Formula	Case	Theory	Remark	Excess stress per face along the cell's 5.06 Å edge (positive if tensile) [N/m]	Excess stress per face perpendicular to the cell's 5.06 Å edge (positive if tensile) [N/m]	Magnitude of the shear excess stress per face along the cell's 5.06 Å edge [N/m]
a free-standing (001) film of 4 cation layers cut from polar orthorhombic (Pca21) ZrO2	polar axis c, bare, faces named by its polarization as cut	r²SCAN+rVV10	not checked against measurements; the film left that phase as it relaxed, and what it became depends on the search	1.39	4.32	5.26